Simulation summary

Formula  Symmetry  Functional  Mean atomic volume [Å3/atom]
W$_2$Al$_3$Ge  Amm2  PBEsol  15.0
tetragonal strontium hafnium oxide  I4/mcm  MS-B86bl  13.9
AuBiAs  P2$_1$3  PBEsol  23.5
Ni2SnSb  Pmmn  SevenNet-0 (machine-learned potential)  17.4
LaSb2O4I  P4/mmm  PBEsol  17.9
SrPtAuAl$_5$  Imm2  PET-OMAD-S (machine-learned potential)  19.0
In$_4$SiCS$_2$  I$\bar{4}$2m  PET-OMAD-S+D3(BJ) (machine-learned potential)  22.9
GaIn3P3As  Pm  PBEsol  24.7
Ti4SiC2  Cmcm  HSEsol  12.3
CuAgZnSiS$_2$Te$_2$  C2  SevenNet-0 (machine-learned potential)  24.2
Pb$_2$CuO$_3$  Immm  MACE-MPA-0 (machine-learned potential)  15.6
Nb5Mo  P4/mmm  MACE-MPA-0 (machine-learned potential)  17.8
SrIn2Bi  Pmmn  r²SCAN  32.2
Hf$_2$N$_2$O  P2$_1$/m  r²SCAN  12.4
TaNiGe  Pnma  r2SCAN+rVV10  13.9
Sc2Se2Te  Immm  MACE-MPA-0 (machine-learned potential)  27.3
Hg2Zn3S5  Imm2  HSE06  22.2
In3GaAl4N2P6  Cm  r²SCAN  19.9
Ta$_2$RuNiSi$_2$  R3m  r2SCAN+rVV10  15.9
YAu$_2$Ga$_2$  I4/mmm  r2SCAN+SOC  19.6
YCuMoWO$_8$  P1  vdW-DF-cx  12.6
Na$_3$TeF  Pm$\bar{3}$m  LDA  19.0
MgY$_2$CrB  P4/mmm  HSE06  22.7
CoAl  P3m1  EAM (force field)  12.2
LaIr$_2$SiGe  I2$_1$2$_1$2$_1$  r²SCAN  18.2
Mg2Cd3S3Se2  Imm2  AM05  25.7
NiPd$_5$Si$_3$  Amm2  MACE-MPA-0 (machine-learned potential)  14.0
La$_2$YLuO$_4$Te$_2$  Amm2  LDA  19.3
In$_2$AlAs$_3$  P6$_3$mc  HSE06  26.5
RuAg2SOF4  Cm  SCAN+rVV10  14.2
CaO$_2$ (calcium dioxide)  Pa$\bar{3}$  PBEsol  13.1
Fr2Ni3Te4  Fmmm  PET-MAD-S 1.6 (machine-learned potential)  33.8